Compound & Symmetry & Case & Method & Result \\
\hline
Zr$_2$Zn & I4/mcm & - & r²SCAN & mean atomic volume 20 Å³/atom \\
CsLiSeO$_3$·2H$_2$O & Cm & - & r2SCAN shifted to the HSE06 gap & refractive index (589 nm, nearly ⊥ ab plane) 1.58; refractive index at 589 nm for light polarized at 10° to a 1.64; refractive index along the b axis at 589 nm 1.65 \\
La4SiSbS2 & P2/m & Mössbauer hyperfine parameters of 121Sb & r2SCAN+rVV10 & Sb IS vs. InSb 1.08 mm/s; e²qQ for Sb -0.96 mm/s; Sb-site V$_{zz}$ 2.19 ×10²¹ V/m²; η of the EFG at Sb 0.77 \\
TiZn$_{13}$ & C2/m & - & r²SCAN & unscreened free-carrier plasma energy ħω_p 4.49 eV; lowest bare plasma energy over all polarisations 3.95 eV; lowest bulk plasmon energy 12.99 eV; Q$_{LSP}$ (−ε′/ε″) at 633 nm 0.30; fraction of incident sunlight absorbed by an opaque specimen 30 %; T$_{vis}$ of a 10 nm film 14 % \\